Crystal  Symmetry  System  Functional  Remark  ΔEf [eV]
Ag2Au9Mn  P4/mmm, tetragonal  neutral interstitial O, 24-atom simulation cell, with respect to the elemental phases  PBEsol  not the ground state  1.70
La8SiSb5  I-4, tetragonal  neutral antisite Si on the Sb sublattice (site 1 of 2), 28-atom simulation cell, with respect to the elemental phases  PBEsol  -  1.22
Pd9TaMg2  P4/mmm, tetragonal  neutral Pd vacancy (site 4 of 4), 24-atom simulation cell, with respect to the elemental phases  PBEsol  -  2.01
HgCd3Mg2Te6  P-4m2, tetragonal  neutral Te vacancy (site 2 of 3), 24-atom simulation cell, with respect to the elemental phases  rev-vdW-DF2  doubtful: it includes the strain energy of another functional's geometry  2.29
Cu4PdSb  F-43m, cubic  neutral antisite Pd on the Sb sublattice, 24-atom simulation cell, with respect to the elemental phases  SevenNet-0 (machine-learned potential)  -  -0.18
Ti2CoSi2  P4/mbm, tetragonal  neutral Ti vacancy, 30-atom simulation cell, with respect to the elemental phases  MACE-MPA-0 (machine-learned potential)  -  2.61
Pt2CaGeSi  P4/nmm, tetragonal  neutral antisite Pt on the Si sublattice, 30-atom simulation cell, with respect to the elemental phases  r2SCAN  doubtful  1.46
Th2NAsO  P3m1, trigonal  neutral N vacancy, 30-atom simulation cell, with respect to the elemental phases  PBEsol  -  3.65